Computed values

monoclinic ordered CuGaSeTe0.5S0.5 (space group #5) was studied in PET-MAD-S 1.6 (machine-learned potential), where its bulk modulus equals 63 GPa.

Within SevenNet-l3i5 (machine-learned potential), V2NiSi (space group P4/mmm) (remark: doubtful: the cell is unstable against strain in DFT) is found to have a bulk modulus of 202 GPa.

monoclinic Cd3Al3Sb2AsSe3 (space group #8) was studied in PBEsol, where its bulk modulus equals 55 GPa.

BaPdCuSi (space group R3m) was studied in PET-MAD-S 1.6 (machine-learned potential), where its bulk modulus equals 62 GPa.

Within SevenNet-l3i5 (machine-learned potential), tetragonal ordered Mg0.5Cd0.5SnSb2 (space group #82) is found to have a bulk modulus of 38 GPa.

Within MACE-MPA-0 (machine-learned potential), orthorhombic BaScAuTe3 (space group #63) is found to have a bulk modulus of 36 GPa.

Within SevenNet-l3i5 (machine-learned potential), rhombohedral In5Al2As4Bi3 (space group #160) is found to have a bulk modulus of 41 GPa.

Within PBEsol, monoclinic Cs2TeBr3Cl3 (space group #8) (remark: doubtful: it relaxed to a cell whose proportions differ from the given one's by over 8%) is found to have a bulk modulus of 11 GPa.

Within MACE-MPA-0 (machine-learned potential), rhombohedral Zr6AlO (space group #148) is found to have a bulk modulus of 100 GPa.

Within SevenNet-0 (machine-learned potential), monoclinic MgGeP2O8 (space group #12) is found to have a bulk modulus of 84 GPa.

Within PET-OMAD-S (machine-learned potential), orthorhombic ordered AlP0.6As0.4 (space group #44) is found to have a bulk modulus of 77 GPa.

Within r2SCAN+rVV10, monoclinic LiTcCl6 (space group #12) is found to have a bulk modulus of 21 GPa.

Within HSE06+D3(BJ), In5GaSe3S3 (space group P3m1) is found to have a bulk modulus of 35 GPa.

Within PBEsol, trigonal K2NaRhH6 (space group #164) is found to have a bulk modulus of 14 GPa.

Within PBE0, tetragonal ordered Rb0.5Na0.5MgAs (space group #99) is found to have a bulk modulus of 23 GPa.

Within PET-OMAD-S (machine-learned potential), In4Al2PBi5 (space group P3m1) is found to have a bulk modulus of 39 GPa.

Within r2SCAN, monoclinic SrZnF5 (space group #15) is found to have a bulk modulus of 62 GPa.

Within MACE-MPA-0 (machine-learned potential), SnGeMnTe4 (space group Cm) is found to have a bulk modulus of 31 GPa.

orthorhombic Ca2IrO3 (space group #71) was studied in SevenNet-0 (machine-learned potential), where its bulk modulus equals 114 GPa.

tetragonal LiZn2AlO4 (space group #121) was studied in PBEsol, where its bulk modulus equals 121 GPa.

Within MACE-MPA-0 (machine-learned potential), monoclinic ordered Cd0.2Zn0.8O (space group #12) is found to have a bulk modulus of 155 GPa.

Within PBEsol, tetragonal Cs2K2OIBr (space group #107) is found to have a bulk modulus of 12 GPa.

Within PBEsol, monoclinic CaMgSe2 (space group #12) is found to have a bulk modulus of 44 GPa.

Within Stillinger-Weber (force field), tetragonal ordered Zn0.2Hg0.8Se0.8Te0.2 (space group #119) is found to have a bulk modulus of 51 GPa.

monoclinic Li6YLuAs4 (space group #12) was studied in Hartree-Fock, where its bulk modulus equals 55 GPa.

rhombohedral GaAl2BN4 (space group #160) was studied in PET-OMat-S (machine-learned potential), where its bulk modulus equals 207 GPa.

monoclinic CdHgZn4S4Se2 (space group #8) was studied in Stillinger-Weber (force field), where its bulk modulus equals 72 GPa.

tetragonal ScHfZnCd (space group #99) was studied in PBEsol, where its bulk modulus equals 96 GPa.

Within PBEsol, orthorhombic Ca2SnSe4 (space group #55) is found to have a bulk modulus of 50 GPa.

Within PET-OMat-S (machine-learned potential), Ag3TaSe4 (space group P-43m) is found to have a bulk modulus of 20 GPa.

rhombohedral ordered Sn0.8Ge0.2Se (space group #166) was studied in r2SCAN, where its bulk modulus equals 55 GPa.

AgCuAl (space group P-6m2) was studied in PBEsol, where its bulk modulus equals 124 GPa.